Calculated properties

B3LYP-D4/C-PCM with no outer waters predicts that [Zn(NO3)3(H2O)3]⁻(aq) (octahedral, singlet, ligand bound by 3 O; ligand, in any protonation state: nitrate) has a shortest Zn–O bond distance to the ligand of 2.155 Å, a longest bond length from Zn to the ligand's O of 2.162 Å, a length of the shortest Zn–OH₂ bond of 2.092 Å and a longest Zn–water bond distance of 2.111 Å.